* AlB5P6 (P-62m): PBE+D3(BJ) formation energy 0.12 eV/atom
* Sr2BiTaO6 (P4/mmm): MACE-MPA-0 (machine-learned potential) (remark: without LO-TO splitting) highest zone-center phonon 751 cm-1
* HfZrTi2Si4 (Pm), +1.5% uniaxial strain along [010]: PBEsol volume 16.0 Å³/atom
* cubic perovskite SrRuO3: PBEsol (remark: not the ground state) magnetic moment 0.32 μB/atom [experiment: SrRuO3 (perovskite): saturation moment per atom 0.32 μB (approximate, ground state)]
* Ti3AlC2 (P63/mmc): RPBE density of states within about 0.4 eV of the Fermi level 0.318 states/eV per atom
* ordered PdTe0.5Se1.5 (Pc), -1.5% biaxial strain in the (001) plane: rev-vdW-DF2 volume 21.2 Å³/atom
* MgZrF6 (Fm-3m): HSE06@PBE calculated smallest direct gap 9.465 eV
* W2Re (Fmmm), -1% biaxial strain in the (001) plane: TPSS density of states within about 0.2 eV of the Fermi level 0.730 states/eV per atom, mean Fermi velocity 6.959 10⁵ m/s
* cubic perovskite RbCoF3: SCAN largest spin moment on one atom 2.690 μB [experiment: RbCoF3 (phase not stated): ordered moment 3 μB (for Co, 4.2 K)]
* SnPtS4 (P3m1): GW (G₀W₀@LDA) calculated band gap 1.26 eV
* ScCu2InO4 (P-3m1), +1.5% biaxial strain in the (0001) plane: r2SCAN volume 13.6 Å³/atom
* In2GaBAs4 (I-4): PET-OMAD-S (machine-learned potential) lowest optical phonon at the zone centre (negative if imaginary) 60.17 cm⁻¹